formula, symmetry, system, method, remark, result
SrMgTi2N4, P4mm, -, r2SCAN-L, -, harmonic average of the effective mass of holes over crystal directions 0.459 m_e
SrCaIrGaO6, Cm, "+2% uniaxial strain along [001], other dimensions held", SevenNet-l3i5 (machine-learned potential), -, strain energy 3.909 meV atom⁻¹; stress along the uniaxial loading direction (positive for tension) 5.117 GPa
Nb7Sn, I4/mmm, under biaxial strain of +1.2% in the (110) plane, r2SCAN meta-GGA, -, a-axis length 4.689 angstrom; lattice parameter c 13.60 angstrom; ρ_calc 8.549 g/cm^3; ⟨dNN⟩ 2.850 angstrom; distance from niobium to the closest atom in its first coordination shell 2.815 angstrom; first-shell Nb bond distance (max.) 3.597 angstrom
CrAl3, I4/mmm, uniaxial [001] strain of -1%, PBEsol+DMFT, not the ground state, calculated bandgap energy 0.00 eV
Rb2Ga2PbSn, P4mm, -, r2SCAN meta-GGA, -, atomic volume 33.4 Å³ per atom
Fe2NiSn, P4/mmm, -, HSE06 hybrid DFT, -, formation energy -0.10 eV/atom
LuCu6N8, Fm-3m, -, PBEsol+DMFT, -, calculated bandgap energy 0.00 eV
GaAsAl4N2P4, Cm, -, DD-RSH-CAM, -, calculated Eg^dir 2.101 eV
YbLa2O4I, P4/mmm, -, DFT (PBEsol), -, formation energy -2.92 eV/atom
TiPtSi2, Pmmm, -, r2SCAN meta-GGA, -, first-shell Ti bond distance (max.) 2.840 angstrom
Hf3NbN4, Fmmm, -, PET-OMat-S (machine-learned potential), -, VRH shear modulus G 124.2 GPa; Hill-averaged Young's modulus 321.4 GPa; maximum zone-centre phonon frequency ω_max of the modelled cell 550.9 cm⁻¹; energy relative to the Pmmm ordering -8.217 meV atom⁻¹; ν (Hill average) 0.294; longitudinal sound velocity vl (polycrystalline) 5.876 km s⁻¹
rock-salt TiC, -, -, MS-B86bl, -, "near-Fermi-level density of states (DOS, window half-width ≈ 0.2 eV) 0.134 states/eV per atom"